{"compound": "Nb₅SnB₂", "space_group": "I4/mcm", "method": "r²SCAN", "incompressibility [GPa]": 198}
{"compound": "Ga₃Ge", "space_group": "I4/mmm", "method": "r²SCAN", "4s orbital population per Ga atom (occupied states)": 1.3, "barycentre of the filled part of the Ga 4s band referenced to the Fermi energy [eV]": -5.27, "4p orbital population per Ga atom (occupied states)": 1.8, "barycentre of the filled part of the Ga 4p band referenced to the Fermi energy [eV]": -4.57, "4s orbital population per Ge atom (occupied states)": 1.5, "barycentre of the filled part of the Ge 4s band referenced to the Fermi energy [eV]": -7.56}
{"compound": "Np2SnF11", "space_group": "Ibam", "method": "r2SCAN+U", "Np 6d partial density of states at the Fermi level per eV per Np atom": 0.015, "Np 5f partial density of states at the Fermi level per eV per Np atom": 2.92, "Sn 5s partial density of states at the Fermi level per eV per Sn atom": 0.010, "Sn 5p partial density of states at the Fermi level per eV per Sn atom": 0.003, "F 2p partial density of states at the Fermi level per eV per F atom": 0.026}
{"compound": "Gd2WO6", "space_group": "P2/c", "method": "r²SCAN", "first-neighbor distance r(W–O) [Å]": 1.84, "first-neighbor distance r(Gd–O) [Å]": 2.27}
{"compound": "Ni5InSi", "space_group": "P4/mmm", "method": "r²SCAN", "electric field gradient Vzz at In [×10²¹ V/m²]": -1.76, "EFG asymmetry parameter η at the In site": 0.00, "In quadrupolar coupling constant CQ (absolute value) [MHz]": 32.9, "highest NQR transition frequency for In [MHz]": 5.48, "electric field gradient Vzz at Si [×10²¹ V/m²]": 0.88, "EFG asymmetry parameter η at the Si site": 0.00}
{"compound": "RhPdAl", "space_group": "I4mm", "method": "r²SCAN", "unscreened Drude plasma energy [eV]": 6.10, "minimum Drude plasma frequency over polarization directions [eV]": 5.65, "lowest plasmon energy [eV]": 17.76, "−ε′/ε″ (633 nm)": 0.42, "solar absorptivity of the opaque material [%]": 35, "fraction of daylight transmitted by a 10-nm-thick film [%]": 28}
{"compound": "LaPtAl", "space_group": "P-62m", "method": "r²SCAN", "DOS at EF with SOC [per eV per atom]": 0.56, "spin-orbit-corrected cohesive energy E_coh [eV/atom]": 5.30}
{"compound": "bismuth oxysulphide (Bi₂O₂S)", "space_group": "I4/mmm", "method": "GW (G₀W₀@r2SCAN)", "calculated smallest direct band-gap energy Eg,dir [eV]": 2.39, "VBM quasiparticle weight Z": 0.75, "quasiparticle residue at the bottom of the conduction band": 0.81, "calculated band gap including spin-orbit coupling [eV]": 1.33, "calculated direct gap Eg,dir with spin-orbit coupling included [eV]": 2.03}